| Compound | System | Method | Remark | Mean energy change of the reaction on going from zero to this coverage [eV] |
|---|---|---|---|---|
| Cl-passivated Si(111) slab, one Cl per top Si atom, with 6.9 Cl per square nanometre adsorbed on it | reaction HCl(g) → Cl(surface) + 1/2 H2(g), 1.15 nm² slab cell | RPBE//r2SCAN+rVV10 | r2SCAN+rVV10 missed its lab check on metals; a rebuilt layer, which a real surface needn't reach | 0.01 |